## Na₃Ce₃ThS₈ (R3̄m)
r²SCAN+rVV10 shifted to the HSE06 gap results
refractive index at 589 nm (across c): 2.19
refractive index at 589 nm (along c): 2.03

## K₂Te₃ (Pnma)
r²SCAN+rVV10 shifted to the HSE06 gap results
refractive index at 589 nm (along a): 5.80
refractive index at 589 nm (along b): 2.07
refractive index at 589 nm (along c): 3.93

## CsTiSbO₄ (P2₁/m)
r²SCAN+rVV10 shifted to the HSE06 gap results
refractive index at 589 nm (at 11° from a): 1.92
refractive index at 589 nm (along b): 2.00
refractive index at 589 nm (at 44° from c): 2.04

## FeHP2O7 (P21/c)
r²SCAN+U shifted to the HSE06 gap results
refractive index at 589 nm (at 12° from c): 1.72
refractive index at 589 nm (along b): 1.73
refractive index at 589 nm (at 47° from a): 1.77

## FrCuS₃ (C2/c)
r²SCAN+rVV10 shifted to the HSE06 gap results
refractive index at 589 nm (along b): 2.51
refractive index at 589 nm (at 44° from a): 2.55
refractive index at 589 nm (at 22° from c): 3.17

## Eu₃(BO₃)₂ (C2/c)
r²SCAN shifted to the HSE06 gap results
refractive index at 589 nm (at 31° from a): 2.07
refractive index at 589 nm (along b): 2.08
refractive index at 589 nm (at 41° from c): 2.17

## CrF3 (R-3)
r²SCAN+U+rVV10 shifted to the HSE06 gap results
refractive index at 589 nm (across c): 1.60
refractive index at 589 nm (along c): 1.52
experiment: CrF3 (R-3c): refractive index = 1.568 (at 589 nm, in the basal plane), refractive index = 1.582 (at 589 nm, along c)

## NaCoCrF6 (P-31c)
r²SCAN+U shifted to the HSE06 gap results
refractive index at 589 nm (across c): 1.52
refractive index at 589 nm (along c): 1.47